Calculated properties

Ni3IrCo5 in P31m, no. 157; PBEsol+SOC; magnetization M: 1.14 μB per atom
PdTa3 in Pm-3n, no. 223; DFT-HSE06; DOS within ~0.2 eV of EF: 0.772 states/eV per atom
SrLaPSe in R3m, +0.8% biaxial strain in the (0001) plane; MS2; calculated Eg (direct): 1.527 eV
NiFe2Hf3 in P4/mmm, no. 123, under uniaxial strain of +2% in the [100] direction; DFT-r2SCAN; DOS within ~0.2 eV of EF: 0.791 states/eV per atom; E_strained − E_unstrained: 4.606 meV per atom; axial stress under uniaxial loading (tensile positive): 4.588 GPa
TiMoN2 in I41/amd; DFT-PBEsol; wavenumber of the lowest-lying optical phonon at the Brillouin zone centre (negative if imaginary): -209.7 cm^-1
In8PAs3Sb4 in R3m, no. 160; DFT-PBEsol (remark: without LO-TO splitting); top zone-centre optical mode: 293 cm^-1
Sc4SnS7 in P-3m1, no. 164; DFT-HSE06; calculated Eg (direct): 2.299 eV
GaInS2Se in Cm, no. 8, biaxially strained by +1.5% in the (001) plane; DFT-HSE06; wavenumber of the lowest-lying optical phonon at the Brillouin zone centre (negative if imaginary): 38.41 cm^-1
ZnAuLaCa in F-43m, no. 216; SOGGA; DOS within ~0.2 eV of EF: 0.668 states/eV per atom; average vF: 4.239 10⁵ m/s; shear modulus (VRH average): 25.73 GPa; Young's modulus E in the Hill approximation: 67.50 GPa; second-order elastic constant C11: 86.62 GPa; second-order elastic constant C12: 46.33 GPa
CdTi in P-6m2; MACE-MPA-0 (machine-learned potential); ΔEf: 0.03 eV atom⁻¹
BaSrAuGa in R3m; r2SCAN+rVV10; DOS within ~0.2 eV of EF: 0.788 states/eV per atom; average vF: 2.723 10⁵ m/s
Heusler InNi2Mg; DFT-HSE06 (remark: doubtful: it includes the strain energy of another functional's geometry); ΔEf: -0.25 eV atom⁻¹
Mg3SnO4 in P-4m2, no. 115; DFT-HSE06; ΔEf: -2.10 eV atom⁻¹
Ruddlesden–Popper Ti2Sr3O7 in I4/mmm, no. 139, +0.75% shear deformation between [100] and [001]; DFT-HSE06; calculated Eg (direct): 3.712 eV
Rh2Ru4WTa in C2/m, no. 12; r2SCAN+SOC; DOS within ~0.2 eV of EF: 0.843 states/eV per atom
KScTe2 in P-42_1m, no. 113; DFT-PBEsol (remark: without LO-TO splitting); top zone-centre optical mode: 271 cm^-1
BiSeO in I4/mmm, no. 139, under uniaxial strain of -1% in the [001] direction; DFT-HSE06; calculated energy band gap: 1.00 eV
SrCa3TeS3 in Amm2; r2SCAN+D3(BJ)-ATM; calculated energy band gap: 2.10 eV
Ru3Pt in Pm-3m; DFT-PBEsol; volume per atom: 13.7 Å³ per atom
ZnIrLa in P-6m2, no. 187; r2SCAN+SOC; volume per atom: 22.0 Å³ per atom
BaLi2SbP in I4mm, no. 107; DFT-r2SCAN; density: 4.289 g cm⁻³; mean nearest-neighbor separation: 2.799 Å; lattice parameter along the a axis: 4.632 Å; unit-cell edge length c: 10.97 Å; mean Sb-site bond distance (CN = 5): 2.753 Å
Ba2Br5 in Ibam, no. 72, biaxially strained by -1.5% in the (001) plane; HSE12s; volume per atom: 32.3 Å³ per atom
Al3NiCo2 in C2/m, no. 12; DFT-PBEsol (remark: without LO-TO splitting); top zone-centre optical mode: 409 cm^-1
BaLu2Se3 in P-3m1; DFT-PBEsol; DOS within ~0.2 eV of EF: 0.416 states/eV per atom; shear modulus (VRH average): 35.74 GPa; Young's modulus E in the Hill approximation: 91.32 GPa; second-order elastic constant C11: 111.5 GPa; second-order elastic constant C12: 31.40 GPa; second-order elastic constant C13: 58.37 GPa
MgYScPt2 in I-4m2; revTPSS; calculated energy band gap: 0.00 eV
GaBNP in P3m1, no. 156; PET-OMAD-S (machine-learned potential); wavenumber of the lowest-lying optical phonon at the Brillouin zone centre (negative if imaginary): 41.83 cm^-1
AuMg5 in P-62m; DFT-r2SCAN; ΔEf: -0.22 eV atom⁻¹
AlNiGe in F-43m, no. 216, under uniaxial strain of +0.8% in the [110] direction; HSEsol; DOS within ~0.2 eV of EF: 0.266 states/eV per atom; average vF: 11.27 10⁵ m/s; E_strained − E_unstrained: 0.221 meV per atom; axial stress under uniaxial loading (tensile positive): 1.043 GPa
NbTaSn2O7 in Cm, no. 8, under uniaxial strain of +1% in the [001] direction; DD-RSH-CAM; calculated energy band gap: 3.06 eV
Ca2PBr in R-3m, no. 166, fixed Ca2PI cell; HSE06@PBE; calculated Eg (direct): 2.564 eV
CaLaPdAg in Amm2; DFT-HSE06 (remark: doubtful: it includes the strain energy of another functional's geometry); ΔEf: -0.59 eV atom⁻¹
AuBa2O2Br in R-3m, no. 166; DFT-r2SCAN (remark: doubtful); directionally averaged hole effective mass (harmonic mean): 4.553 m_e